Simulation summary

When rock-salt NbC is calculated with rev-vdW-DF2, the average DOS within approximately ±0.4 eV of the Fermi level is 0.359 states/eV per atom.
We ran r²SCAN on Ba₃Fe₂SnO₉ [P-3m1] and found that its ρ is 6.774 g/cm^3, its mean distance to the closest neighbouring atom is 2.137 Å, its a-axis length is 5.666 Å, its c is 6.935 Å and its average distance from Ba to its 12 nearest neighbors is 2.833 Å.
We ran HSE12s on Ag_Ir in Y₄IrIn [F-43m] (1-in-4 replacement) and found that its average DOS within approximately ±0.4 eV of the Fermi level is 0.715 states/eV per atom.
When a neutral Mo-on-Sn antisite (3-fold site) in MoSn3S4Te4 [Cm] (24-atom cell, from the pure elements) is calculated with r2SCAN+SOC (remark: doubtful: it includes the strain energy of another functional's geometry), the E_form is -0.7 eV.
When a (010)-oriented Li₂TeS₃ surface [P2₁/c] (17.0 Å thick) is calculated with LDA, the conduction band minimum below the vacuum level is 5.5 eV.
We ran HSE on Ni_V in scheelite-type YVO₄ (with 10% nickel) (remark: doubtful: the cells may be in different spin or electronic states, so their differences needn't come from the stated change) and found that its mean distance between the dopant and its 4 nearest neighbours is 1.730 Å and its relative change in volume per atom is 0.168 %.
When Pd_Au in Au₂Cu [I4/mmm] (1-in-18 replacement) is calculated with MACE-MPA-0 (machine-learned potential), the ΔE_sub is -0.3 eV.
We ran r²SCAN on S_As in InAl₃AsSb₃ [P1] (1-in-4 replacement) and found that its a-axis length is 4.383 Å, its length of lattice vector b is 7.472 Å, its c is 7.508 Å, its mean distance between the dopant and its 4 nearest neighbours is 2.542 Å and its relative change in volume per atom is -0.064 %.
We ran r2SCAN+D3(BJ) on a freestanding sheet of InSbS [C2/m] (layer number N = 1) and found that its E_form is -0.4 eV per atom.
When Ru_Mn (site 1 of 3) in Li₇Mn₅O₁₂ [P2/m] (1-in-10 replacement) is calculated with GGA-PBEsol, the a-axis length is 4.894 Å, the length of lattice vector b is 8.472 Å, the c is 5.018 Å, the mean distance between the dopant and its 6 nearest neighbours is 2.053 Å and the relative change in volume per atom is 1.298 %.
When CaCuAl [I4/mmm] is calculated with GGA-PBEsol, the average DOS within approximately ±0.4 eV of the Fermi level is 0.394 states/eV per atom.
We ran r2SCAN+SOC on the (11-20) surface of La2Y3 [R-3m] (7.2 Å film) and found that its computed bandgap energy is 0.0 eV.